Simulation summary

Calculations on Nb2LiS4 (C2/m, No. 12) with r2SCAN+rVV10 yield a rigidity modulus of 40 GPa and an E of 98 GPa.

Calculations on Hf3GeSi5 (Cmcm) with DFT-PBEsol yield a rigidity modulus of 97 GPa and an E of 236 GPa.

Calculations on Cs10Si4Te3 (R3m, No. 160) with DFT-r2SCAN yield a rigidity modulus of 4 GPa and an E of 11 GPa.

Calculations on ordered SnTe0.5Se0.5 (R3m, No. 160) with r2SCAN+rVV10 yield a rigidity modulus of 21 GPa and an E of 53 GPa.

With DFT-r2SCAN, we obtain for Au2AlO2 (R-3m) a rigidity modulus of 52 GPa and an E of 143 GPa.

With DFT-r2SCAN, we obtain for BeZn2Se3 (Cc, No. 9) a rigidity modulus of 37 GPa and an E of 94 GPa.

Calculations on SrLa3Cr2Ru2O12 (P1) with DFT-r2SCAN yield a rigidity modulus of 77 GPa and an E of 203 GPa.

With DFT-r2SCAN, we obtain for CrO5P (P4/n, No. 85) a rigidity modulus of 31 GPa and an E of 74 GPa.

Calculations on ZnBr2 (R-3m, No. 166) with r2SCAN+rVV10 yield a rigidity modulus of 13 GPa and an E of 33 GPa.

With r2SCAN+rVV10, we obtain for Sc6Cs2S9 (P-31m, No. 162) a rigidity modulus of 24 GPa and an E of 61 GPa.

With DFT-r2SCAN, we obtain for GdNaCs2H2F4 (P-3m1, No. 164) a rigidity modulus of 17 GPa and an E of 43 GPa.

Calculations on VLi17CsSb5S24 (P1, No. 1) with r2SCAN+rVV10 yield a rigidity modulus of 11 GPa and an E of 28 GPa.

Calculations on YCu2As2 (P-3m1) (no spin) with r2SCAN+rVV10 yield a rigidity modulus of 25.9 GPa and an E of 71.5 GPa.

With r2SCAN+rVV10, we obtain for ordered BeGa0.5Al0.5AsTe (Pm, No. 6) a rigidity modulus of 43 GPa and an E of 107 GPa.

Calculations on pyrochlore Hf2Y2O7 (Fd-3m, No. 227) with r2SCAN+U yield a rigidity modulus of 103 GPa and an E of 260 GPa.

With r2SCAN+U, we obtain for Ti11Ca12H2O33 (P1, No. 1) a rigidity modulus of 83 GPa and an E of 210 GPa.

Calculations on IrLa2SrO6 (P2_1/c, No. 14) with DFT-r2SCAN yield a rigidity modulus of 41 GPa and an E of 112 GPa.

Calculations on Ca3Li4Si2N6 (C2/m, No. 12) with r2SCAN+rVV10 yield a rigidity modulus of 87 GPa and an E of 204 GPa.

Calculations on Fe4AlSi3 (P4/mmm) with DFT-r2SCAN yield a rigidity modulus of 166 GPa and an E of 410 GPa.

With r2SCAN+U, we obtain for Fe6Mn6Zn11O32 (C2/m, No. 12) a rigidity modulus of 69 GPa and an E of 183 GPa.

With r2SCAN+rVV10, we obtain for PtSrO3 (Pnma, No. 62) a rigidity modulus of 44 GPa and an E of 115 GPa.

With DFT-r2SCAN, we obtain for Pt2LaSr (Amm2, No. 38) a rigidity modulus of 26 GPa and an E of 68 GPa.

With DFT-r2SCAN, we obtain for BaSrCa4Ru8Si8 (P4/mmm) a rigidity modulus of 52 GPa and an E of 126 GPa.

Calculations on ScSiS3 (R-3, No. 148) with r2SCAN+rVV10 yield a rigidity modulus of 23 GPa and an E of 56 GPa.